| formula | space group | functional | shear modulus [GPa] | Young modulus [GPa] |
|---|---|---|---|---|
| tetragonal Gd2Cr2O7 | I41/a | r2SCAN+U | 93 | 243 |